Computed values

| formula | space group | functional | remark | net magnetization [Bohr magnetons per atom] |
|---|---|---|---|---|
| NaCl-type protactinium nitride | - | r2SCAN | - | 0.00 |
| Ba₂IrO₄ | I4/mmm, No. 139 | r2SCAN | the magnetic order is undecided | 0.12 |
| L21 Fe₂TiGa | - | r2SCAN | - | 0.92 |
| ZnBe₃Te₄ | P4̄3m, No. 215 | r2SCAN | - | 0.00 |
| barium trisulfide | P4̄2₁m, No. 113 | r2SCAN | - | 0.00 |
| ZnH₈C₆O₄ | P1̄, No. 2 | r²SCAN+rVV10 | - | 0.00 |
| L12 Pt₃Al | - | r2SCAN | - | 0.00 |
| wurtzite-stannite copper cadmium germanium sulfide | - | r²SCAN+rVV10 | - | 0.00 |
| MgNbRu2 | P4/mmm | r2SCAN | - | 0.00 |
| CaWN₃ | C2/m, No. 12 | r2SCAN | - | 0.00 |
| LaMg₆Ge₂ | P4/mmm, No. 123 | r2SCAN | - | 0.00 |
| Ni₂PdSi | Cmcm, No. 63 | r2SCAN | - | 0.00 |
| Hf₄GaC₂ | P6₃/mmc, No. 194 | r2SCAN | - | 0.00 |
| MoNi₉Ga₂ | P4/mmm, No. 123 | r2SCAN | - | 0.00 |
| Heusler ScCu₂In | - | r2SCAN | - | 0.00 |
| η2-CuAl | C2/m | r2SCAN | - | 0.00 |